Calculated properties

r²SCAN with HSE06 band edges gives Ba vacancy in cubic BaZrO3 in Pm-3m (in the growth that favours it most) a formation energy with Fermi level in mid gap of 0.35 eV.